compound  space group  method  remark  heat of formation [eV per atom]
V3Te4Se2  P3m1  r2SCAN+D3(BJ)  -  -0.50
rhombohedral CaZrNi2Sb2  R3m  r2SCAN  -  -0.81
triclinic C7H5N3O6  P-1  rVV10  doubtful: the cell isn't fully relaxed  -0.16
trigonal ordered PbZnS1.75Se0.25  P3m1  MACE-MPA-0 (machine-learned potential)  -  -0.54
orthorhombic BiAlPAs  Pmm2  LDA  doubtful: it includes the strain energy of another functional's geometry  0.00
tetragonal Sc2AgCu2  I4/mmm  HSE06  -  -0.26
tetragonal La2NiSnO6  P4/mmm  PBEsol  -  -2.35
Zr2PbC MAX phase  -  r2SCAN  -  -0.83
tetragonal La2Hf2O5Se2  I4/mmm  MACE-MPA-0+D3(BJ) (machine-learned potential)  -  -3.30
cubic Ag3PSe4  P-43m  PBEsol  -  -0.02
orthorhombic CaLuCuS3  Cmcm  r2SCAN  -  -1.88
rhombohedral Ti7Sn4  R-3m  PBEsol  -  -0.39
orthorhombic HfTi2GeO8  Cmmm  MACE-MPA-0 (machine-learned potential)  -  -2.93
hexagonal SrHOCl  P6_3mc  RPA@r2SCAN  -  -2.35
monoclinic SrCd2F6  C2/m  HSE06  -  -2.87
orthorhombic BeHg2Te3  Cmc2_1  PBEsol  -  -0.19
Pd2Pt2Ni7  C2/m  PBEsol  -  -0.02
Sr3Au2Fe2O5Se2  I4/mmm  r2SCAN  -  -1.79
rhombohedral TaV3O8  R-3  r2SCAN  -  -2.59
CaSiS3  Pm-3m  HSE06  -  -0.78
trigonal ordered Sn0.5Ge0.5C2  P3m1  LDA  -  1.20
trigonal InSbSSe2  P3m1  HSE06+D3(BJ)  doubtful: it includes the strain energy of another functional's geometry  -0.48
tetragonal SrLi2O2  I4_1/amd  PBEsol  -  -2.08
tetragonal Ba2NiO2F2  I4/mmm  r2SCAN  -  -2.84